First-principles data

Within r2SCAN, tetragonal RbAuC2 (rubidium gold carbide) [P4/mmm, No. 123] (-3% strain applied along the [001] axis) is found to have an energy relative to the unstrained cell of 32.00 meV/atom and a uniaxial stress, positive in tension of -13.78 GPa.
monoclinic BiSbSeTe2 [P2/m, No. 10] (+1.5% strain along [010], no Poisson relaxation) was studied in r²SCAN+D3(BJ), where its energy relative to the unstrained cell equals 1.700 meV/atom and its uniaxial stress, positive in tension equals 1.131 GPa.
SiGeN2O [P1] (-0.75% biaxial strain in the (001) plane) was studied in r2SCAN, where its energy relative to the unstrained cell equals 1.021 meV/atom and its mean in-plane stress, positive in tension equals -1.789 GPa.
Within MACE-MPA-0 (machine-learned potential), Y3LuB4 [Cm] (+1.6% biaxial strain in the (001) plane) is found to have an energy relative to the unstrained cell of 6.167 meV/atom and a mean in-plane stress, positive in tension of 3.344 GPa.
GaSb (gallium antimonide) ([110], [001] shear strain component = +6.75%) was studied in vdW-DF-C09, where its energy relative to the unstrained cell equals 15.15 meV/atom and its shear stress equals 2.398 GPa.
Within PBEsol, orthorhombic Cs2Pd2PtSe4 (cesium palladium platinum selenide) [Fmmm, No. 69] (+1.5% biaxial strain parallel to (010)) is found to have an energy relative to the unstrained cell of 1.189 meV/atom and a mean in-plane stress, positive in tension of 0.438 GPa.
Within PBEsol, 6H-SiC [P63mc] (+3% biaxial strain in the (11-20) plane) is found to have an energy relative to the unstrained cell of 30.56 meV/atom and a mean in-plane stress, positive in tension of 15.12 GPa.
HfZrPtS6 [P3m1] (+2.25% biaxial strain in the (0001) plane) was studied in r²SCAN+D3(BJ), where its energy relative to the unstrained cell equals 12.39 meV/atom and its mean in-plane stress, positive in tension equals 4.045 GPa.
tetragonal GaBP2 [P-4m2, No. 115] (under biaxial strain of +2.4% in the (110) plane, other dimensions fixed) was studied in PBEsol, where its energy relative to the unstrained cell equals 14.71 meV/atom and its mean in-plane stress, positive in tension equals 6.104 GPa.
Within PBEsol, CuCdGaS3 [Cm] (-3% biaxial strain in the (001) plane) is found to have an energy relative to the unstrained cell of 11.40 meV/atom and a mean in-plane stress, positive in tension of -3.026 GPa.
Within EAM (force field), tetragonal TiAu4 intermetallic [I4/m, No. 87] (+1.5% strain along [100], no Poisson relaxation) is found to have an energy relative to the unstrained cell of 2.033 meV/atom and a uniaxial stress, positive in tension of 2.429 GPa.
wurtzite CdTe [P63mc, No. 186] (+0.5% strain applied along the [0001] axis) was studied in r2SCAN, where its energy relative to the unstrained cell equals 0.149 meV/atom and its uniaxial stress, positive in tension equals 0.271 GPa.
BaSrCa2P2O [I4mm] (-0.5% uniaxial strain along [001]) was studied in PBEsol, where its energy relative to the unstrained cell equals 0.166 meV/atom and its uniaxial stress, positive in tension equals -0.449 GPa.
Within PET-OMat-S (machine-learned potential), trigonal InAl2N3 (indium aluminum nitride) [P3m1, No. 156] (+2% strain along [0001], no Poisson relaxation) is found to have an energy relative to the unstrained cell of 5.474 meV/atom and a uniaxial stress, positive in tension of 7.069 GPa.
Within LDA, tetragonal GaAs (gallium arsenide) [P42/mnm, No. 136] (under biaxial strain of +3.6% in the (001) plane, other dimensions fixed) is found to have an energy relative to the unstrained cell of 26.80 meV/atom and a mean in-plane stress, positive in tension of 4.613 GPa.
orthorhombic InGa2AsSb2 [Imm2, No. 44] (+1.5% strain applied along the [001] axis) was studied in PBEsol, where its energy relative to the unstrained cell equals 1.102 meV/atom and its uniaxial stress, positive in tension equals 0.837 GPa.